{"compound": "InGaZnO4 in the amorphous state", "system": "In atom (bonded to 6 O; 3.87 Å from the defect) at an O vacancy holding one H (charge -1; as H on metal; the missing O was bonded to 2 In and 1 Zn; nearest metals In at 1.8 Å, In at 1.9 Å, Zn at 2.2 Å, Ga at 2.8 Å and Ga at 3.0 Å)", "method": "LAK on r²SCAN geometries", "remark": "such values missed their lab check, which had only other elements; a learned potential made the glass; the structure isn't a minimum in HSE06; it may ionize in a larger cell; metals trap two of the electrons, and in HSE06 such forms are almost never as stable as charge +1", "quadrupole coupling C_Q of ¹¹⁵In [MHz]": 320}
{"compound": "Au_i in amorphous La2O3", "system": "charge +1, mean over cells", "method": "r2SCAN", "remark": "not checked against measurements; a learned potential made the glass", "barrier to migrate 10 Å from its lowest site [eV]": 2.82}
{"compound": "GaN(10-10) (clean surface)", "system": "surface Ga atom (bonded to 3 N, and to F of the adsorbate; 0.1 Å below the adsorbate-free surface's top heavy atom) beside intact adsorbed XeF2, coverage 1.01 per nm²", "method": "r²SCAN ΔSCF on r²SCAN+rVV10 geometries", "remark": "its lab check passed, but had no case like this; at best metastable, as a reacted form is lower", "core-level Ga 2p3/2 binding-energy shift (relative to the substrate's own line) [eV]": 0.32, "initial-state part of the Ga 2p3/2 shift (relative to the substrate's own line) [eV]": 0.14, "final-state (screening) part of the Ga 2p3/2 shift (relative to the substrate's own line) [eV]": 0.18}
{"compound": "m-hafnium oxide", "system": "Y-on-Hf substitution complexed with a Zr-on-Hf substitution, charge 0, spin 1/2, about C1 symmetry, nucleus: O with 3 Hf at 2.04 to 2.16 Å, 2.74 Å from the atom with the most spin", "method": "r²SCAN on HSE06 geometries", "remark": "in a test radical the isotropic part was over 25% off the all-electron value", "isotropic ¹⁷O hyperfine coupling a [MHz]": -14.7, "axial ¹⁷O hyperfine coupling b (A∥ = a + 2b) [MHz]": -14.0}
{"compound": "N_O-F complex near the a-HfO2/a-In2O3 interface", "system": "2.3 Å into the amorphous In2O3 from interface 1", "method": "HSE06", "remark": "one site in one model; its depth differs with its charge", "net spin moment (charge state +5) [μB]": 1, "largest Hirshfeld spin of one atom, on N (charge state +5) [μB]": 0.44}
{"compound": "clean (111) surface of rhodium", "system": "surface Rh atom (bonded to 9 Rh, and to N of the adsorbate; 0.1 Å above the adsorbate-free surface's top heavy atom) beside intact adsorbed HNEt2, coverage 1.01 per nm²", "method": "PBEsol ΔSCF on r²SCAN+rVV10 geometries", "remark": "its lab check passed, but had no case like this", "core-level Rh 3d5/2 binding energy (from the Fermi level, calibrated to one measured line) [eV]": 307.11, "core-level Rh 3d5/2 binding-energy shift (relative to the substrate's own line) [eV]": -0.11}
{"compound": "4H-silicon carbide", "system": "B-on-C substitution complexed with a S-on-C substitution, 4H polytype, charge +1, on the C site with 4 Si at 1.89 Å and the C site with 4 Si at 1.88 to 1.90 Å, atom: Si with 2 C at 1.85 Å, 1 B at 1.87 Å and 1 S at 2.20 Å, 1.9 Å from the defect", "method": "r²SCAN ΔSCF", "remark": "such values missed their lab check; the frozen core may make Si's shifts 10 to 20% too large", "core-level Si 2p binding-energy shift (relative to the same site in the perfect crystal) [eV]": 0.16, "core-level Si 2p binding-energy shift (relative to the mean over Si's sites in the perfect crystal) [eV]": 0.14, "initial-state part of the Si 2p shift (relative to the same site in the perfect crystal) [eV]": 0.25, "final-state (screening) part of the Si 2p shift (relative to the same site in the perfect crystal) [eV]": -0.09}
{"compound": "gaseous SnOCl", "system": "name: chlorooxotin", "method": "binary-encounter-Bethe (BEB) theory on G0W0 levels//ωB97X-D3(BJ)", "remark": "not checked against measurements", "total electron-impact ionization cross section at 100 eV [Å²]": 8.54, "total electron-impact ionization cross section at 200 eV [Å²]": 6.63, "total electron-impact ionization cross section at 500 eV [Å²]": 3.82, "total electron-impact ionization cross section at 1000 eV [Å²]": 2.30}
{"compound": "amorphous In-Ga-Zn oxide (In:Ga:Zn = 1:2:1)", "system": "Ga atom (bonded to 4 O at 1.82 to 1.87 Å) (the higher in coupling of 2 such), defect-free, quenched sample 7", "method": "r²SCAN with semicore states", "remark": "such values missed their lab check; a learned potential made the glass", "quadrupole coupling C_Q of ⁷¹Ga [MHz]": 11.2}
{"compound": "SiO2(101) (α-cristobalite, 4.9 single silanols/nm²)", "system": "band of the Si-O stretch of OH bonded to Mo and Si (one mode per cell) at the reacting site after the step O-MoOCl3* + H → O-MoOCl2* + HCl (earlier: MoOCl4 binds at O-H and loses Cl as HCl), 1.6 nm² cell", "method": "rev-vdW-DF2", "remark": "such values missed their lab check in r2SCAN+rVV10; the product may have lower forms; less sure, as it couples to atoms that were held", "harmonic wavenumber [cm-1]": 807}
{"compound": "[Mn(C10H12N2O8)(H2O)]²⁻ dissolved in water", "system": "pentagonal bipyramidal, sextet, ligand bound by 2 amine N and 4 carboxyl O; ligand, in any protonation state: ethylenediaminetetraacetate", "method": "ωB97M-V/SMD//B3LYP-D4 with no outer waters", "HOMO energy [eV]": -8.108, "LUMO energy (may be a diffuse state) [eV]": 0.845, "continuum solvation energy [kJ/mol]": -762.3, "dipole moment (about the center of mass) [D]": 10.89}
{"compound": "gaseous SiH2BrI", "system": "name: bromoiodosilane", "method": "binary-encounter-Bethe (BEB) theory on Hartree-Fock orbitals with an ωB97M-V threshold", "remark": "this method missed its lab check", "peak total electron-impact ionization cross section [Å²]": 13.0}